{"compound": "ZrYP2", "space_group": "R-3m", "method": "PBEsol", "bulk modulus B0 [GPa]": 118}